Calculated properties

alpha-cristobalite SiO₂ (101) surface, single silanol coverage 4.9 /nm², reaction O-Mg(EtCp)* + O3 → O-Mg(EtCpO3)* (oxidant's insertion; following O-H* + Mg(EtCp)2 → O-Mg(EtCp)* + EtCpH; the grafted Mg is bonded to one O and one OH of the surface), 1.63 nm² slab cell by transition-state theory on HSE06-D3(BJ)//r2SCAN+rVV10 (remark: not checked against measurements; one determinant describes ozone poorly) → log10 of the rate constant of crossing the barrier in s⁻¹ (from the adsorbed state, 300 °C) 7.6, log10 of the rate constant of crossing the barrier in s⁻¹ (from the adsorbed state, 400 °C) 8.2
amorphous InZnO_x (In/Zn = 5/1), O atom (bonded to 3 In; 3.07 Å from the defect) at an O vacancy holding one H (charge -1; as H on metal; the missing O was bonded to 4 In; nearest metals In at 2.0 Å, In at 2.2 Å, In at 2.3 Å, In at 2.4 Å and Zn at 3.3 Å) by DFT-r2SCAN (remark: such values missed their lab check; a learned potential made the glass; it may ionize in a larger cell; metals trap two of the electrons, and in HSE06 such forms are almost never as stable as charge +1) → quadrupole coupling C_Q of ¹⁷O 4.70 MHz, field-gradient asymmetry η 0.65
Al₃Nb in No. 139, D0₂₂ type, tensile loading along [001] superimposed on 2 GPa hydrostatic tension held fixed, remaining stresses relaxed, stress and strain referred to the hydrostatically stretched state by DFT-r2SCAN (remark: past the first instability in r2SCAN) → lowest phonon frequency (over a small supercell's wavevectors without the translations, negative if imaginary, at 17.5% tensile strain) -1.68 THz, lowest phonon frequency (over a small supercell's wavevectors without the translations, negative if imaginary, at 20% tensile strain) -2.70 THz
bixbyite In2O3 in Ia-3, S on O's site, charge +2, C1 symmetry, atom: the defect's S, with 1 O and 3 In as neighbours by DFT-r2SCAN → on-site force constant (stiffest axis, with all other atoms held) 23.5 eV/Å², on-site force constant (middle axis, with all other atoms held) 17.0 eV/Å², on-site force constant (softest axis, with all other atoms held) 7.14 eV/Å²
gas-phase dissociation P(SiMe3)Cl2⁻ → PCl2⁻ + SiMe3 by ωB97M-V//ωB97X-D3(BJ) (remark: not checked against measurements) → dissociation energy at 0 K 2.56 eV
reaction MoH2Cp2* → MoH2(cyclo[CCHCHCHCH])(Cp)* + H* on Mo(321) precovered with 10.8 O per nm², simulation cell of 1.67 nm² in the surface plane by rev-vdW-DF2 (remark: this method missed its lab check on clean surfaces' barriers; an adsorbate's ring lies on the surface, and has nearly left its metal; an adsorbed state may be short-lived; it may split as it lands; the barrier may be too low, as DFT didn't follow the whole path; the path may rise further; only an estimate, as no saddle converged) → activation barrier from the adsorbed reactant 0.40 eV
clean InN(0001)-2×2 with In adatoms, reaction B(C2H5)3(g) → B(C2H5)2* + C2H5* (dissociative adsorption; B(C2H5)2 goes to the In adatom and C2H5 to the In rest atom) at an adatom and the nearest rest atom (bare In and bare In), 1.30 nm² cell by r2SCAN+rVV10 (remark: this method missed its lab check on barriers; the path was followed in a higher electronic state) → transition-state energy (relative to the separated reactants) 0.35 eV, reverse barrier 0.30 eV
tetragonal SrTiO3 in I4/mcm, Os on Ti's site, charge +2, spin 1, about C1 symmetry, nucleus: O with 1 Os at 1.88 Å, 1 Ti at 2.12 Å and 2 Sr at 2.71 to 2.79 Å, 1.88 Å from the atom with the most spin, mean of 2 alike by r2SCAN on HSE06 geometries (remark: some of the distortion may be the host's own) → net spin on the atom (in its Voronoi cell) 0.094 electrons
amorphous In-Ga-Zn-O (In:Ga:Zn = 2:1:2), O atom (bonded to 2 In, 1 Ga and 1 Zn; 2.96 Å from the defect) at interstitial H (charge +1; as a hydroxyl; nearest metals In at 2.5 Å, In at 2.5 Å, In at 2.7 Å, Zn at 3.0 Å and In at 3.3 Å) by DFT-r2SCAN (remark: such values missed their lab check; a learned potential made the glass) → quadrupole coupling C_Q of ¹⁷O 3.70 MHz, field-gradient asymmetry η 0.74
Mo(110)/a-Al₂O₃/Mo(110) stack with 6.2 extra O atoms per nm², Al atom (bonded to 4 O at 1.76 to 2.04 Å and 1 N at 1.85 Å; bonded to the added N; 2.6 Å into the amorphous Al2O3 from the electrode's outer plane) at N on O's site (1.0 Å outside the electrode's outer plane) in a stack by DFT-r2SCAN (remark: one small model of the interface; the stack has a lower, rebuilt form; includes a wider rearrangement of the stack; atoms move off their sites) → Bader charge of Al (ground state) 2.58 e, gain of electrons on the atom with a core hole (in the bands within about 1 eV of the Fermi level) 0.03
a-Si₂N₂O slab carrying 1.7 NH₂, 3.4 OH and 3.4 NH per nm² of surface, etch step (*N)(*O)2Si(NH2) + HF(g) → (*N)(*O)SiF(NH2) + *OH (HF breaking the Si-O back bond, with a neighbouring group of the surface as the proton's relay), Si site with initial bond lengths Si-O 1.63, 1.64 Å and Si-N 1.71, 1.72 Å, breaking the 1.63 Å bond, 1.18 nm² cell by r2SCAN+rVV10 (remark: its edge-sharing tetrahedra may be unusually reactive; one patch of a glass that a learned potential made; one site of one small amorphous model; the surface is metastable, as it has a lower form) → length of the new Si-F bond in the product 1.60 Å, length of the new O-H bond in the product (shorter of two) 0.97 Å, length of the new O-H bond in the product (longer of two) 0.97 Å
hydroxylated α-Al2O3(0001), with 15.3 bridging OH per nm², band of the bend of OH bonded to two Al (the highest in wavenumber of 3 such; 2 modes per cell) at the reacting site after the step O-H* + (O)2HfCl2* → (O)3HfCl* + HCl (earlier: HfCl4 binds at O-H and loses Cl as HCl, then the grafted group loses Cl as HCl to another O-H), 1.4 nm² cell by rev-vdW-DF2 (remark: not checked against measurements; the product may have lower forms) → infrared intensity (per cell, field normal to the surface) 5.9 km/mol
gaseous YCl2(NMe2), name: dichloro(dimethylamido)yttrium by ωB97X-D3(BJ) → Hirshfeld charge on the Y atom 0.86 e, Hirshfeld charge on each Cl atom -0.33 e, Hirshfeld charge on the dimethylamido ligand -0.21 e
amorphous In-Ga-Zn-O (In:Ga:Zn = 1:3:6), In atom (bonded to 4 O; 3.65 Å from the defect) at an O vacancy with one H 4.0 Å away (charge -1; as H on metal; the missing O was bonded to 2 Ga and 2 Zn; the metals nearest to the vacant site are Ga at 1.3 Å, Zn at 1.8 Å, Zn at 2.0 Å, Zn at 3.1 Å and Ga at 3.6 Å) by HSE06 on r2SCAN geometries (remark: such values missed their lab check, which had only other elements; a learned potential made the glass; metals trap two of the electrons, and in HSE06 such forms are almost never as stable as charge +1; includes a lasting rearrangement of the glass) → quadrupole coupling C_Q of ¹¹⁵In -242 MHz
hexagonal La2O3 in P-3m1, Y on La's site next to interstitial O, charge +2, on the O site with 4 La at 2.37 to 2.45 Å, atom: Y with 6 O at 2.20 to 2.33 Å, part of the defect by r2SCAN ΔSCF (remark: such values missed their lab check, which had only other elements) → core-level Y 3d binding-energy shift (relative to Y on La's site at charge 0) -0.07 eV, initial-state part of the Y 3d shift (relative to Y on La's site at charge 0) -0.15 eV, final-state (screening) part of the Y 3d shift (relative to Y on La's site at charge 0) 0.08 eV
non-crystalline GeSe₂, reaction Ge-Se + HF → Ge-F + H-Se of one molecule with one Ge-Se bond, initial state with the molecule next to one 2.44 Å bond chosen for a low-lying TS, where the attacked Ge has 2 Se neighbors and the leaving Se has 2 Ge, at 94° to that bond by r2SCAN+rVV10 (remark: a learned potential made the glass) → distance from the attacked Ge to the leaving Se 2.48 Å, distance from the attacked Ge to the molecule's F 4.41 Å, distance from the molecule's F to the transferred H 0.96 Å, distance from the leaving Se to the transferred H 2.20 Å